Simulation summary

Compound & Space group & Theory & Result & lab value \\
\hline
orthorhombic sodium tantalate & Pnma, #62 & r2SCAN & density 7.15 g/cm3; energy above the convex hull of competing phases -56 meV atom⁻¹; energy of cohesion 6.41 eV/atom & density = 7.127 g/cm³ (single crystal) \\
tetragonal Pt5ScSi & P4/mmm, #123 & PBEsol & average formation energy E_f for a vacancy set 1.82 eV & - \\
triclinic AgAl17Ba7Se32 & P1, #1 & r2SCAN & heat of formation -1.41 eV/atom & - \\
monoclinic F2O4SbTa & C2/m, #12 & HSE06 & calculated minimum direct energy gap 5.11 eV & - \\
Ti16Ru15Sb & Fm-3m & r2SCAN & G 109 GPa; modulus of elasticity in tension 281 GPa & - \\
trigonal Ge2Li2O9Ti2 & P-3c1, #165 & r2SCAN & density 4.48 g/cm3; energy above the convex hull of competing phases 75 meV atom⁻¹; energy of cohesion 5.53 eV/atom & - \\
monoclinic Al2BaGe2N6Sr & P2_1, #4 & HSE06 & magnetization M 0.00 μ_B/atom & - \\
orthorhombic KN2Nb & P2_12_12_1, #19 & r2SCAN & heat of formation -1.00 eV/atom & - \\